According to GGA-PBEsol, MgAu5Ag2 (space group I4/mmm) has a cell parameter a of 4.033 angstrom, a unit-cell edge length c of 16.53 angstrom, a volumetric mass density of 15.13 g cm⁻³ and an average nearest-neighbor distance ⟨d_NN⟩ of 2.852 angstrom.

According to PBEsol+DMFT, Sr2CoGe (space group R3m) has a largest paramagnetic-state d-shell local moment at long times of 0.317 Bohr magnetons, a maximum instantaneous local moment of a d shell of 1.413 Bohr magnetons and a quasiparticle mass enhancement factor m*/m_b of 1.304.

According to revTPSS, A15 Mo3Si (space group Pm-3n) (+3% biaxial strain in the (001) plane) has a 589 nm reflectivity of 60.09 %, a RI at 589 nm of 4.459, an absorption index k at 589 nm of 3.858, a RI at 193 nm of 1.580 and an absorption index k at 193 nm of 2.825.

At the MS-PBEl level, Lu2IrCo (space group P4/mmm) shows an average DOS within approximately ±0.2 eV of the Fermi level of 0.398 states/eV per atom, a Fermi velocity averaged over the Fermi surface of 5.979 10⁵ m/s, a spin polarisation in the vicinity of the Fermi level of -2.90 % and a maximum local spin moment of 1.270 Bohr magnetons.

According to HSE, K2Ge2Br4ICl (space group Pm) has a calculated energy gap of 3.2 eV.

At the HSE level, LaRuPb (space group P4/nmm) shows an elastic constant C33 of 97.08 GPa, an elastic constant C44 of 11.37 GPa and a Poisson's ratio ν_H in the Hill approximation of 0.310.

In experiments on FeB (Pnma), the saturation moment per atom is 0.56 μB (FeB type, bulk magnetic measurements). At the TM level, FeB (space group Pnma) shows a magnetic moment per atom of 0.6 μB/atom.

At the CHGNet 0.3.0+D3(BJ) (machine-learned potential) level, ZnCdSe4 (space group P21/c) ([001], [010] shear strain component = +2.25%) shows an energy relative to the unstrained structure of 0.233 meV per atom and a τ of 0.124 GPa.

According to PET-MAD-S 1.6 (machine-learned potential), pyrite-type GeN2 (space group Pa-3) (ε_[111] = -2%, uniaxial) has a volume per atom of 8 Å3/atom.

According to PET-OMat-S (machine-learned potential), BaPdPb3 (space group I4mm) has an elastic constant C44 of 13.85 GPa, a Poisson's ratio ν_H in the Hill approximation of 0.342, a longitudinal sound velocity v_l (polycrystalline) of 2.613 km s⁻¹, a polycrystalline shear wave velocity of 1.280 km s⁻¹ and a Debye temperature from elastic wave velocities of 136.2 K.

At the GGA-PBEsol level, CsNa2Sb (space group R-3m) shows a volumetric mass density of 3.347 g cm⁻³, an average nearest-neighbor distance ⟨d_NN⟩ of 3.280 angstrom, a cell parameter a of 5.332 angstrom, a unit-cell edge length c of 18.17 angstrom and a mean Sb-site bond distance (CN = 6) of 3.147 angstrom.

At the TASK level, Li4ZrS4 (space group I-42m) shows a calculated E_g^dir of 4.389 eV.

According to mBEEF, W3TaS2Se4Te2 (space group P3m1) (P3m1 order with 8% unlike pairs) (remark: doubtful: it includes the strain energy of another functional's geometry) has an energy difference ΔE with respect to the P3m1 arrangement having 0% dissimilar-atom pairs of -3.102 meV per atom.

According to PET-OMat-S (machine-learned potential), La2VNiO6 (space group R-3) (biaxial ε_∥ = +0.5%, (0001) plane) (remark: not the ground state) has an energy relative to the unstrained structure of 0.569 meV per atom and an avg. in-plane stress (+ = tension) of 1.494 GPa.

According to GW (G0W0 from r²SCAN), In3GaPAs3 (space group Cm) (biaxial ε_∥ = +1%, (001) plane) has a calculated energy gap of 0.5 eV.

At the HSE06+D3 level, CAuClSe (space group Cmcm) shows a maximum first-shell bond length around gold of 1.883 angstrom.